Calculated properties

PBEsol run on Ti7Si4N13 (space group R-3m, #166) finished: net magnetic moment μ = 0.00 Bohr magnetons per atom
r2SCAN run on Pt16Sn16S15 (space group R3), temperature: 300 finished: κ_ph ∥ c (300 K, BTE, r2SCAN) = 6.13 W/mK
Boltzmann equation in PET-OMat, on a structure that the potential relaxed and DFT didn't run on AlTa3V2O12 (aluminum tantalum vanadium oxide) (space group I41md, #109), temperature: 300 finished: average lattice thermal conductivity at 300 K from the Boltzmann transport equation with a machine-learned potential = 6.56 W/mK, mean phonon thermal conductivity κ_ph at 300 K for isotopically pure material (Boltzmann transport, machine-learned force field) = 6.56 W/mK, average phonon broadening relative to mode frequency at 300 K from the BTE with a machine-learning force field = 2.09 %, MLIP-BTE ratio of four-phonon to total scattering for heat-conducting modes at T = 300 K = 7.2 %, phonon MFP at 50% of cumulative κ_L at 300 K from the Boltzmann transport equation with an MLIP = 35.4 nm
Boltzmann equation in the hybrid HSE06 run on Zn2SnGeP4 (space group I-4, #82) finished: relative coherence contribution to the lattice thermal conductivity at 300 K (BTE, HSE06) = 0.24 %, lattice thermal conductivity anisotropy ratio κ_max/κ_min at 300 K (BTE, HSE06) = 1.00, κ_L along the lowest-κ direction at 300 K (HSE06, BTE) = 32.75 W/mK, average frequency-normalised phonon broadening at 300 K at the HSE06 level = 0.6 %, direction-averaged lattice thermal conductivity κ_lat at 300 K from the HSE06 phonon BTE = 32.81 W/mK